DFT results

## TaTi$_2$SiC$_4$ [P3m1, trigonal], -4.5% biaxial strain in the (10-10) plane
HISS results
DOS near E$_F$ (about ±0.2 eV): 0.171 states/eV per atom
energy difference ΔE with respect to the unstrained lattice: 58.26 meV atom⁻¹
average of the two in-plane principal stresses (tension taken as positive): -16.81 GPa

## TiNb$_4$ [C2/m, monoclinic], +0.8% uniaxial strain along [100]
vdW-DF-cx results
DOS near E$_F$ (about ±0.2 eV): 1.447 states/eV per atom

## Mg$_4$GaSn$_5$ [P4/mmm, tetragonal], +2% uniaxial strain along [110]
GGA-PBEsol results
DOS near E$_F$ (about ±0.2 eV): 0.428 states/eV per atom
energy difference ΔE with respect to the unstrained lattice: 0.783 meV atom⁻¹
applied uniaxial stress (σ > 0 for tension): 0.466 GPa

## Co$_2$Pt$_4$AuCu [P4mm, tetragonal]
r²SCAN results
DOS near E$_F$ (about ±0.2 eV): 0.742 states/eV per atom
spin polarization ratio near the Fermi energy: -51.26 %
highest spin moment of any atom: 2.210 Bohr magnetons

## Y$_2$CuZn$_4$Ga$_3$ [P$\bar{4}$m2, tetragonal], +1% biaxial strain in the (100) plane
r²SCAN results
DOS near E$_F$ (about ±0.2 eV): 0.321 states/eV per atom
energy difference ΔE with respect to the unstrained lattice: 2.030 meV atom⁻¹
average of the two in-plane principal stresses (tension taken as positive): 1.768 GPa

## Hf$_6$MnAs$_2$ [P$\bar{6}$2m, hexagonal]
mBEEF results
DOS near E$_F$ (about ±0.2 eV): 0.718 states/eV per atom
spin polarization ratio near the Fermi energy: -3.11 %
highest spin moment of any atom: 2.215 Bohr magnetons

## Ti$_4$Mo$_3$ [Cm, monoclinic], +2% biaxial strain in the (010) plane
r²SCAN results
DOS near E$_F$ (about ±0.2 eV): 1.104 states/eV per atom
energy difference ΔE with respect to the unstrained lattice: 10.45 meV atom⁻¹
average of the two in-plane principal stresses (tension taken as positive): 4.977 GPa

## Mo2PtS6 [C2/m], at 6 GPa
HISS results
DOS near E$_F$ (about ±0.2 eV): 0.212 states/eV per atom

## V$_2$CrB$_6$ [P6/mmm, hexagonal]
DFT-LDA results
DOS near E$_F$ (about ±0.2 eV): 0.488 states/eV per atom
spin polarization ratio near the Fermi energy: 16.66 %
highest spin moment of any atom: 0.541 Bohr magnetons

## W$_2$Cu [P6$_3$/mmc, hexagonal], on the lattice of V2Cu
r²SCAN results
DOS near E$_F$ (about ±0.2 eV): 0.470 states/eV per atom

## NiO [I4/m, tetragonal]
GGA-PBEsol results
DOS near E$_F$ (about ±0.2 eV): 0.798 states/eV per atom

## Li$_3$Sn [Fm$\bar{3}$m, cubic]
DFT-LDA results
DOS near E$_F$ (about ±0.2 eV): 0.309 states/eV per atom
mean Fermi speed: 8.384 10⁵ m/s
isotropic shear modulus μ (Hill approximation): 22.77 GPa
VRH Young's modulus: 55.81 GPa
single-crystal elastic constant C11: 46.20 GPa
single-crystal elastic constant C12: 27.73 GPa

## MnCu5 [Amm2]
GGA-PBEsol results
remark: not the ground state
DOS near E$_F$ (about ±0.2 eV): 0.470 states/eV per atom
spin polarization ratio near the Fermi energy: -27.37 %
highest spin moment of any atom: 3.296 Bohr magnetons

## Ni$_8$Mg [I4/mmm, tetragonal], on the lattice of Ni8Al
GGA-PBEsol results
DOS near E$_F$ (about ±0.2 eV): 1.500 states/eV per atom
spin polarization ratio near the Fermi energy: -68.52 %
isotropic shear modulus μ (Hill approximation): 100.7 GPa
VRH Young's modulus: 261.6 GPa
single-crystal elastic constant C11: 381.5 GPa
single-crystal elastic constant C12: 92.27 GPa

## MgAuP [P6$_3$/mmc, hexagonal], at 8 GPa
DFT-LDA results
DOS near E$_F$ (about ±0.2 eV): 0.228 states/eV per atom

## L12 PtNi$_3$ [Pm$\bar{3}$m, cubic], +3.6% shear strain between [110] and [001]
GGA-PBEsol results
DOS near E$_F$ (about ±0.2 eV): 1.634 states/eV per atom
mean Fermi speed: 2.487 10⁵ m/s
spin polarization ratio near the Fermi energy: -60.94 %
highest spin moment of any atom: 0.678 Bohr magnetons
energy difference ΔE with respect to the unstrained lattice: 6.695 meV atom⁻¹
shearing stress (τ): 5.141 GPa

## B20 CrGe [P2$_1$3, cubic], at 3 GPa
HSE results
DOS near E$_F$ (about ±0.2 eV): 0.280 states/eV per atom
spin polarization ratio near the Fermi energy: -99.99 %
highest spin moment of any atom: 2.196 Bohr magnetons

## WNiGa [Cmmm, orthorhombic]
DFT-LDA results
remark: doubtful: the average over energy may be far from the value at the Fermi level itself, and can even change the other way
DOS near E$_F$ (about ±0.2 eV): 0.620 states/eV per atom

## BaRhSO$_6$ [P312, trigonal], +0.75% shear strain between [0001] and [11-20]
GGA-PBEsol results
DOS near E$_F$ (about ±0.2 eV): 0.542 states/eV per atom
spin polarization ratio near the Fermi energy: -53.87 %
highest spin moment of any atom: 0.496 Bohr magnetons
energy difference ΔE with respect to the unstrained lattice: 0.085 meV atom⁻¹
shearing stress (τ): 0.263 GPa

## Ta$_8$Pt [I4/mmm, tetragonal]
GGA-PBEsol results
DOS near E$_F$ (about ±0.2 eV): 0.755 states/eV per atom

## Mg$_5$Y [P4/mmm, tetragonal]
HSE results
DOS near E$_F$ (about ±0.2 eV): 0.349 states/eV per atom

## Ti2WC2 [P4/mbm]
rev-vdW-DF2 results
DOS near E$_F$ (about ±0.2 eV): 0.262 states/eV per atom

## WCu$_7$ [Fm$\bar{3}$m, cubic]
OFR2 results
DOS near E$_F$ (about ±0.2 eV): 1.016 states/eV per atom

## W [Pm-3n], -1.5% uniaxial strain along [110]
r²SCAN results
remark: doubtful
DOS near E$_F$ (about ±0.2 eV): 0.325 states/eV per atom

## Ti$_6$AlGaN$_2$ [Amm2, orthorhombic], on the lattice of Zr6AlGaN2
r²SCAN results
DOS near E$_F$ (about ±0.2 eV): 0.715 states/eV per atom

## Mg$_2$ZrTiIr$_2$Zn$_2$ [P$\bar{4}$m2, tetragonal]
SOGGA results
DOS near E$_F$ (about ±0.2 eV): 0.707 states/eV per atom

## Ta$_4$Ti$_5$ [I4/mmm, tetragonal]
SCAN results
DOS near E$_F$ (about ±0.2 eV): 1.813 states/eV per atom

## Ir$_2$RhCo$_4$Ni [P4/mmm, tetragonal]
LDA (VWN) results
DOS near E$_F$ (about ±0.2 eV): 1.612 states/eV per atom
spin polarization ratio near the Fermi energy: -5.72 %
highest spin moment of any atom: 0.753 Bohr magnetons

## W$_8$Pt [I4/mmm, tetragonal], at 8 GPa
GAM results
DOS near E$_F$ (about ±0.2 eV): 0.738 states/eV per atom

## CuAl$_8$ [I4/mmm, tetragonal]
WC results
DOS near E$_F$ (about ±0.2 eV): 0.327 states/eV per atom

## TaRhNi$_4$ [F$\bar{4}$3m, cubic], +2% biaxial strain in the (111) plane
r²SCAN results
DOS near E$_F$ (about ±0.2 eV): 1.053 states/eV per atom
energy difference ΔE with respect to the unstrained lattice: 12.78 meV atom⁻¹
average of the two in-plane principal stresses (tension taken as positive): 8.185 GPa

## Ge$_6$Si$_3$C [I$\bar{4}$m2, tetragonal]
SCAN results
remark: doubtful
DOS near E$_F$ (about ±0.2 eV): 0.032 states/eV per atom